First-principles data

bilayer of SnSSe (S-Sn-Se from the bottom) on SnSSe (Se-Sn-S from the bottom) in AcB CbA stacking, stacking listed bottom to top, anions in uppercase / rev-vdW-DF2 (remark: not checked against measurements) / interlayer shear mode of rigid layers: 14.8 cm-1 / interlayer breathing mode of rigid layers: 28.9 cm-1
a parallel bilayer of MgBr2 in AbC AbC stacking, sites lettered from the bottom, anions in capitals / optB86b-vdW (remark: not checked against measurements) / interlayer shear mode of rigid layers: 15.2 cm-1 / interlayer breathing mode of rigid layers: 31.7 cm-1